Calculated properties

HISS run on Mg3Cd2ZnS6 in P3m1 finished: calculated band gap = 3.29 eV
GW (G₀W₀@PBEsol) run on tetragonal perovskite PbTiO3, -2% uniaxial strain along [100] finished: calculated band gap = 3.72 eV
rev-vdW-DF2 run on AlCdInO4 in R3m finished: calculated band gap = 0.96 eV
PBEsol run on CuAgP in F-43m finished: calculated band gap = 0.00 eV
rev-vdW-DF2 run on ScTa2Al4 in I4/mmm finished: calculated band gap = 0.00 eV
r2SCAN run on V2Pt in Fmmm finished: calculated band gap = 0.00 eV
HSE06 run on Ba2H3Br in P-3m1 finished: calculated band gap = 3.09 eV
HSE06 run on WRhO4 in Cmmm, on the lattice of WCrO4 finished: calculated band gap = 0.00 eV
HISS+SOC run on Pt5Ag in Cmmm finished: calculated band gap = 0.00 eV
DD-RSH-CAM run on Sr5Ca3N4Se in Cm finished: calculated band gap = 0.79 eV
OFR2 run on Li3RhO4 in Cmmm (remark: not the ground state) finished: calculated band gap = 0.00 eV
HSE06+D3(BJ) run on As4S5 in P21, on the lattice of P4S5 finished: calculated band gap = 2.34 eV
HSE06 run on WPd2 in I4/mmm finished: calculated band gap = 0.00 eV
DD-PBE0 run on HfS3 in P21/m, -1.5% uniaxial strain along [010] finished: calculated band gap = 1.72 eV; vs experimental value: unstrained HfS3 (ZrSe3 type, P21/m): optical gap 1.95 eV (diffuse reflectance spectroscopy)
PBEsol run on Zn5Ge in C2/m, on the lattice of Pd5Ge finished: calculated band gap = 0.00 eV
HSEsol run on LaPdSi in I41md finished: calculated band gap = 0.00 eV